Computed values

Compound & Case & Method & Remark & Result \\
\hline
V_O + N near the interface of amorphous SiO$_{2}$ on beta-Ga$_{2}$O$_{3}$($\bar{2}$01) & 1.0 Å deep, β-Ga$_{2}$O$_{3}$ side of interface 1 & r²SCAN & one site in one model; not checked against measurements & passivation reaction energy (negative if exothermic) exchanging atoms with N2 molecules (Fermi level at mid-gap of β-Ga2O3) 0.65 eV; passivation reaction energy (negative if exothermic) from NH3, releasing 3/2 H2 (Fermi level at mid-gap of β-Ga2O3) 1.64 eV \\
O vacancy with added N near the amorphous SiO$_{2}$/amorphous InGaZnO$_{4}$ interface (model 2) & 0.5 Å deep in a-InGaZnO$_{4}$, measured from interface 1 & HISS & one site in one model; includes a wider rearrangement of the stack; a lower structure may be missing; an unsure charge correction; not checked against measurements & passivation reaction energy referenced to N$_{2}$ molecules, with the Fermi level at mid-gap of amorphous InGaZnO$_{4}$ (negative = exothermic) 1.46 eV; reaction energy of passivation by NH$_{3}$ with release of 3/2 H$_{2}$, Fermi level at midgap of amorphous InGaZnO$_{4}$ (negative = exothermic) 2.69 eV \\
an O vacancy with added N near the interface of monoclinic HfO2(001) on amorphous SiO2 & 2.5 Å into the monoclinic HfO2 from interface 1 & HISS & one site in one model; not checked against measurements & passivation reaction energy (negative if exothermic) exchanging atoms with N2 molecules (Fermi level at mid-gap of monoclinic HfO2) -0.23 eV; passivation reaction energy (negative if exothermic) from NH3, releasing 3/2 H2 (Fermi level at mid-gap of monoclinic HfO2) 1.00 eV \\